Calculated properties

Compound	Case	Theory	Remark	Result
amorphous oxide with a metal composition of In:Ga:Zn = 4:2:3	Zn atom (bonded to 4 O at 1.89 to 2.14 Å), quenched, defect-free, sample ID 1	HSE06 on r²SCAN geometries	such values missed their lab check; a learned potential made the glass	⁶⁷Zn C_Q 30.5 MHz
amorphous oxide with a metal composition of In:Ga:Zn = 5:1:6	Zn atom (bonded to 5 O at 1.96 to 2.19 Å), quenched, defect-free, sample ID 2	r²SCAN	such values missed their lab check; a learned potential made the glass	⁶⁷Zn C_Q -18.7 MHz; EFG asymmetry parameter η 0.23
amorphous oxide with a metal composition of In:Ga:Zn = 1:3:6	Zn atom (bonded to 3 O; to 4 O without the defect; 2.29 Å from the defect) at an O vacancy holding two H (charge +2; as one H on metal and a hydroxyl; the missing O was bonded to 1 Ga and 3 Zn; nearest metals Ga at 1.8 Å, Zn at 2.1 Å, Zn at 2.3 Å, Zn at 2.8 Å and Zn at 3.3 Å)	HSE06 on r²SCAN geometries	such values missed their lab check; a learned potential made the glass; the structure isn't a minimum in HSE06	⁶⁷Zn C_Q 54.0 MHz
amorphous In-Ga-Zn oxide (In:Ga:Zn = 1:1:2)	Zn atom (bonded to 4 O at 1.89 to 2.10 Å), defect-free, quenched sample 6	HSE06 on r²SCAN geometries	such values missed their lab check; a learned potential made the glass	⁶⁷Zn C_Q 26.4 MHz
amorphous In-Ga-Zn oxide (In:Ga:Zn = 3:1:2)	Zn atom (bonded to 4 O at 1.93 to 2.11 Å), defect-free, quenched sample 7	r²SCAN with semicore states	such values missed their lab check; a learned potential made the glass	⁶⁷Zn C_Q -20.1 MHz
a-InGaZnO4 at a low density of 4.75 g/cm³	Zn atom (bonded to 4 O; 2.75 Å from the defect) at an O vacancy holding one H (charge -1; as H on metal; the missing O was bonded to 1 Ga and 2 Zn; nearest metals Ga at 1.8 Å, Zn at 2.3 Å, Zn at 2.7 Å, In at 3.1 Å and Ga at 3.8 Å)	LAK on r²SCAN geometries	such values missed their lab check; a learned potential made the glass; metals trap two of the electrons, and in HSE06 such forms are almost never as stable as charge +1	⁶⁷Zn C_Q 26.6 MHz
amorphous In-Ga-Zn oxide (In:Ga:Zn = 1:1:4)	Zn atom (bonded to 4 O at 1.87 to 2.13 Å) (the lower in coupling of 2 such), defect-free, quenched sample 2	HSE06 on r²SCAN geometries	such values missed their lab check; a learned potential made the glass	⁶⁷Zn C_Q -32.2 MHz
amorphous gallium zinc oxide with an atomic Ga:Zn ratio of 1:1	Zn atom (bonded to 4 O; 3.83 Å from the defect) at an O vacancy (charge 0; the missing O was bonded to 2 Ga and 1 Zn; nearest metals Zn at 1.6 Å, Ga at 1.6 Å, Ga at 2.7 Å, Zn at 3.7 Å and Ga at 3.7 Å)	LAK on r²SCAN geometries	such values missed their lab check; a learned potential made the glass; the sign means little, as η is near 1	⁶⁷Zn C_Q -19.5 MHz
amorphous gallium zinc oxide with an atomic Ga:Zn ratio of 1:5	Zn atom (bonded to 4 O; to 3 O without the defect; 2.74 Å from the defect) at an O vacancy holding one H (charge +1; as H on metal; the missing O was bonded to 4 Zn; nearest metals Zn at 1.7 Å, Zn at 2.1 Å, Zn at 2.7 Å, Zn at 2.7 Å and Ga at 3.2 Å)	LAK on r²SCAN geometries	such values missed their lab check; a learned potential made the glass	⁶⁷Zn C_Q -23.9 MHz
amorphous indium zinc oxide with an atomic In:Zn ratio of 1:3	Zn atom (bonded to 4 O; 3.63 Å from the defect) at an O vacancy (charge +2; the missing O was bonded to 2 In and 2 Zn; nearest metals In at 1.6 Å, Zn at 2.8 Å, In at 2.8 Å, Zn at 3.2 Å and Zn at 3.2 Å)	HSE06 on r²SCAN geometries	such values missed their lab check; a learned potential made the glass; includes a lasting rearrangement of the glass	⁶⁷Zn C_Q 37.8 MHz
amorphous indium zinc oxide with an atomic In:Zn ratio of 1:1	Zn atom (bonded to 4 O; 3.13 Å from the defect) at an O vacancy (charge 0; the missing O was bonded to 4 In; nearest metals In at 1.7 Å, In at 2.2 Å, In at 2.3 Å, In at 2.6 Å and Zn at 3.1 Å)	r²SCAN	such values missed their lab check; a learned potential made the glass; includes a lasting rearrangement of the glass	⁶⁷Zn C_Q 15.8 MHz; EFG asymmetry parameter η 0.16
amorphous indium zinc oxide with an atomic In:Zn ratio of 1:2	Zn atom (bonded to 4 O at 1.95 to 2.05 Å), quenched, defect-free, sample ID 1	LAK on r²SCAN geometries	such values missed their lab check; a learned potential made the glass	⁶⁷Zn C_Q 19.6 MHz
amorphous oxide with a metal composition of In:Ga:Zn = 1:3:2	Zn atom (bonded to 3 O; to 4 O without the defect; 3.90 Å from the defect) at an O vacancy holding one H (charge +1; as H on metal; the missing O was bonded to 1 In, 1 Ga and 2 Zn; nearest metals Ga at 1.8 Å, Zn at 1.9 Å, In at 2.4 Å, Zn at 2.6 Å and Ga at 3.6 Å)	LAK on r²SCAN geometries	such values missed their lab check; a learned potential made the glass	⁶⁷Zn C_Q 54.4 MHz
amorphous oxide with a metal composition of In:Ga:Zn = 3:1:1	Zn atom (bonded to 4 O; 3.78 Å from the defect) at an O vacancy holding two H (charge +2; as one H on metal and a hydroxyl; the missing O was bonded to 3 In and 1 Ga; nearest metals Ga at 1.7 Å, In at 2.3 Å, In at 2.6 Å, In at 2.9 Å and In at 3.3 Å)	LAK on r²SCAN geometries	such values missed their lab check; a learned potential made the glass	⁶⁷Zn C_Q -30.0 MHz
amorphous Ga-Zn oxide (Ga:Zn = 1:2)	Zn atom (bonded to 4 O; 3.60 Å from the defect) at interstitial H (charge -1; as a hydroxyl; nearest metals Zn at 2.5 Å, Zn at 2.7 Å, Zn at 2.8 Å, Ga at 2.9 Å and Ga at 3.0 Å)	LAK on r²SCAN geometries	such values missed their lab check; a learned potential made the glass; it may ionize in a larger cell; metals trap two of the electrons, and in HSE06 such forms are almost never as stable as charge +1	⁶⁷Zn C_Q 24.1 MHz
amorphous oxide with a metal composition of In:Ga:Zn = 1:2:1	Zn atom (bonded to 4 O; 3.61 Å from the defect) at interstitial H (charge -1; as H on metal; nearest metals Ga at 1.6 Å, Zn at 2.1 Å, Ga at 2.7 Å, Ga at 3.1 Å and Ga at 3.2 Å)	LAK on r²SCAN geometries	such values missed their lab check; a learned potential made the glass; usually not the lowest form at this charge; includes a lasting rearrangement of the glass	⁶⁷Zn C_Q 36.3 MHz